Calculated properties

Calculations on a Cl atom (bonded to Si of the surface) of reacted SiMe3Cl (split into C3H9Si (on Si) and Cl (on Si)) on clean Si(111) 2×2, adatom/rest-atom reconstructed (at a coverage of 0.65/nm²) with PBEsol ΔSCF on r2SCAN+rVV10 geometries (remark: its lab check passed, but had no case like this; the real surface's full reconstruction is left out; other products may be lower) yield a Cl 2p3/2 core ionization energy (relative to the vacuum level of the surface with no adsorbate, calibrated using one experimental peak) of 203.78 eV.

Calculations on an interstitial P atom in stibnite diantimony trisulfide (μi = μi(pure element) for every species) with r2SCAN+rVV10 with HSE06 band edges (remark: a lower state may be missing; not checked against measurements) yield a defect formation energy with EF halfway between the VBM and CBM of 1.07 eV and a defect charge state q (EF at midgap) of 3 e.

With GGA-PBEsol, we obtain for the band of the antisymmetric Hf-O stretch of OH bonded to Hf (one mode per cell) at the reacting site before the step Hf-O-H* + Hf(NMe2)4 → Hf-O-Hf(NMe2)3* + HNMe2 (earlier: HfCl4 binds at O-H and loses Cl as HCl, then H2O replaces the grafted group's Cl with OH, releasing HCl (three times)) on α-cristobalite SiO2(101) with 4.9 single silanols per nm² (1.6 nm² cell) (remark: not checked against measurements; less sure, as it couples to atoms that were held; rough, from few k-points) a total in-plane IR intensity per cell (both components added) of 250 km/mol.

With r2SCAN+rVV10//rev-vdW-DF2, we obtain for breakdown of HCOOH* into HCO* and OH* on an Rh(111) surface carrying a preadsorbed F layer of 9.9 atoms per nm² (surface cell area 1.01 nm²) (remark: not checked against measurements; the slab's lower magnetic state isn't used) a reaction energy for separately adsorbed reactants and products of 0.95 eV.

Calculations on the recoil ejection of Hf from the surface of initially bare amorphous HfO2, with O replaced by 2 Br at 0.8 per nm² (Hf launched straight out along the surface normal, 5×Hf-O + 1×Hf-Br bonds, 1.65 Å under the highest atom, A = 1.19 nm², T = 0 K) with RPBE on r2SCAN geometries (remark: not checked against measurements; a learned potential made the glass) yield an energy required to fully detach neutral Hf without re-optimisation of any atomic positions of 21.44 eV.

With GGA-PBEsol, we obtain for the band of the bend of NH bonded to two B and Si (mixed with the bend of NH bonded to two Si; the lower in wavenumber of 2 such; one mode per cell) at the reacting site after the step N-H* + B2H6 → N-B2H5* + H2 on (0001) face of beta-Si3N4 carrying 6.0 NH2 sites and 6.0 NH sites per nm² (cell area 1.5 nm²) (remark: not checked against measurements; the product may have lower forms; rough, from few k-points) a total in-plane IR intensity per cell (both components added) of 130 km/mol.

Calculations on the transition state for O diffusion into Ru(10-10) (O coverage 14.4 nm⁻² (10 per cell), least strongly bound atom between its lowest-energy surface and subsurface (depth ≤ 2.15 Å) sites, others stay on the surface) with rev-vdW-DF2 yield a height of O relative to the top atomic plane of the clean surface of -0.41 Å, a nearest-neighbor O–Ru distance of 1.98 Å, a nearest O–O distance for the O atom of 2.37 Å, a d(O–O) to the nearest other atom of the adlayer of 2.37 Å and a Bader charge of the oxygen atom of -0.96 e.

With r²SCAN, we obtain for non-crystalline In-Ga oxide of metal composition In:Ga = 1:1 (defect-free) (remark: such values missed their lab check, which had only other elements; a learned potential made the glass) a mean absolute ¹¹⁵In quadrupolar coupling constant C_Q averaged over 8 quenched samples of 215 MHz, a mean absolute ¹¹⁵In quadrupolar coupling constant C_Q (minimum of 8 quenched samples) of 193 MHz, a largest site-averaged ¹¹⁵In C_Q magnitude among 8 quenched models of 228 MHz and a 1σ inter-sample scatter of the mean ¹¹⁵In NQCC magnitude, C_Q, over 8 quenched models of 10 MHz.